Computed values

Q: What does r²SCAN+U give for H3 Ni1 O7 S1 Tb1 (space group Pnma, orthorhombic)?
A: The S quadrupolar coupling constant C<sub>Q</sub> (absolute value) is 1.72 MHz and the S NQR frequency ν<sub>NQR</sub> (highest line) is 0.878 MHz.

Task: estimate the DFT (r2SCAN) result for Zr5Ni2Sb (space group I4/mcm).
Answer: Sb quadrupolar coupling constant C<sub>Q</sub> (absolute value) 38.3 MHz and Sb NQR frequency ν<sub>NQR</sub> (highest line) 11.5 MHz

Q: What does DFT (r2SCAN) give for Ag1 B1 O6 Si2 (space group C2/c, monoclinic)?
A: The B quadrupolar coupling constant C<sub>Q</sub> (absolute value) is 0.344 MHz and the B NQR frequency ν<sub>NQR</sub> (highest line) is 0.189 MHz.

Task: estimate the DFT (r2SCAN) result for Ga3 In2 O12 Y3 (space group Ia-3d, cubic).
Answer: O quadrupolar coupling constant C<sub>Q</sub> (absolute value) 3.47 MHz and O NQR frequency ν<sub>NQR</sub> (highest line) 0.990 MHz

Task: estimate the DFT (r2SCAN) result for Ga1 Mg1 Zr2 (space group P4/mmm, tetragonal).
Answer: Zr quadrupolar coupling constant C<sub>Q</sub> (absolute value) 16.3 MHz, Zr NQR frequency ν<sub>NQR</sub> (highest line) 4.77 MHz, Ga-site V<sub>zz</sub> -4.10 ×10²¹ V/m², asymmetry parameter η of the Ga EFG tensor 0.00, Ga quadrupolar coupling constant C<sub>Q</sub> (absolute value) 17.0 MHz and Ga NQR frequency ν<sub>NQR</sub> (highest line) 8.49 MHz

Task: estimate the r²SCAN+rVV10 result for Bi2 Ca2 In1 (space group P6<sub>3</sub>/mmc, hexagonal).
Answer: In quadrupolar coupling constant C<sub>Q</sub> (absolute value) 101 MHz and In NQR frequency ν<sub>NQR</sub> (highest line) 16.8 MHz

Q: What does DFT (r2SCAN) give for ZrPd2Au6 (space group C2/m)?
A: The Pd quadrupolar coupling constant C<sub>Q</sub> (absolute value) is 69.3 MHz and the Pd NQR frequency ν<sub>NQR</sub> (highest line) is 20.8 MHz.

Task: estimate the DFT (r2SCAN) result for Co1 I1 Na1 O6 (space group P312, trigonal).
Answer: Co quadrupolar coupling constant C<sub>Q</sub> (absolute value) 152 MHz, Co NQR frequency ν<sub>NQR</sub> (highest line) 32.5 MHz, I-site V<sub>zz</sub> 5.80 ×10²¹ V/m², asymmetry parameter η of the I EFG tensor 0.45, I quadrupolar coupling constant C<sub>Q</sub> (absolute value) 96.4 MHz and I NQR frequency ν<sub>NQR</sub> (highest line) 27.9 MHz